Ta₂Mo₄BC₃ in Amm2, No. 38 was studied in DFT-r2SCAN (remark: doubtful: the cell and its end members may not have kept one structure), where its energy relative to the composition-weighted average of TaMo₂B₂ and TaMo₂C₂ in their P4/mbm forms equals 28.18 meV per atom.
Ta₂Mo₄B₃C in Amm2, No. 38 was studied in PET-MAD-S 1.6 (machine-learned potential) (remark: doubtful: the cell and its end members may not have kept one structure), where its energy relative to the composition-weighted average of TaMo₂B₂ and TaMo₂C₂ in their P4/mbm forms equals 29.63 meV per atom.